an unsupported 6-cation-layer HfO2 (010) slab cleaved from the monoclinic P21/c phase (each face losing 1 O per 26 Å² and gaining 2 Cl for every O lost) was studied in r2SCAN+rVV10 (remark: not checked against measurements), where its ⟨d(Cl–cation)⟩ for surface Cl bound to 1 cation equals 2.39 Å, its mean QTAIM charge of surface chlorine bonded to 1 cation equals -0.65 e, its mean cation–Cl bond length for 2-coordinate Cl at the surface equals 2.53 Å, its average Bader charge of surface Cl_2c equals -0.65 e, its mean cation–O bond length for 2-coordinate O at the surface equals 1.93 Å and its average Bader charge of surface O_2c equals -1.19 e.

the gas-phase dissociation Ta(NEt2) → Ta + NEt2 was studied in r2SCAN-D4//ωB97X-D3(BJ) (remark: not checked against measurements; an atom's spin-orbit lowering may be too small), where its energy required to break the bond at T = 0 K equals 3.65 eV.